DFT results

compound; symmetry; functional; formation energy [eV/atom]
BaAgSb; P63/mmc; DFT-r2SCAN; -0.93